Simulation summary

Crystal & Space group & System & Functional & Result \\
\hline
tetragonal ordered BaZr0.5Ti0.5O3 & No. 123 & -3% biaxial strain parallel to (001) & DFT-PBE & electron band mass 0.62 mₑ \\
TiSi2O6 & C2 & +1% uniaxial strain along [010] & B3LYP & calculated Eg (direct) 6.451 eV \\
cubic ordered Rb0.75Cs0.25Cl0.75I0.25 & No. 221 & uniaxially strained by +1% along [110] & DFT-PBE & hole eff. mass (directional harmonic avg.) 1.488 mₑ; total energy per atom referenced to zero strain 0.146 meV atom⁻¹; tension-positive uniaxial stress 0.128 GPa \\
hexagonal ordered LuIn0.5Ga0.5Se3 & No. 187 & pressurized to 3 GPa & DFT-PBEsol & a-axis length 4.282 Å; lattice parameter c 15.88 Å; density ρ 6.638 g/cc; average nearest-neighbor distance 2.603 Å; distance from indium to the closest atom in its first coordination shell 2.472 Å; longest In–X distance (X = first-shell neighbor) 2.740 Å \\